* La<sub>5</sub>Sn<sub>3</sub>O (No. 69), Cl<sub>O</sub> defect, 1 in every 4 substituted: DFT-LDA (remark: doubtful: it includes the strain energy of another functional's geometry) substitution energy E<sub>sub</sub> 3.2 eV
* Hf<sub>3</sub>Si<sub>2</sub> (No. 127), Sb<sub>Si</sub> defect, 1 in every 12 substituted: SevenNet-0 (machine-learned potential) substitution energy E<sub>sub</sub> 1.0 eV
* YHg<sub>3</sub> (No. 194), Au<sub>Hg</sub> defect, 1 in every 18 substituted: r²SCAN+SOC (remark: doubtful: it includes the strain energy of another functional's geometry) substitution energy E<sub>sub</sub> -0.3 eV
* RuCo<sub>5</sub>Al<sub>6</sub> (No. 12), Ir<sub>Co</sub> defect (site 1 of 3), 1 in every 15 substituted: r2SCAN meta-GGA substitution energy E<sub>sub</sub> -1.0 eV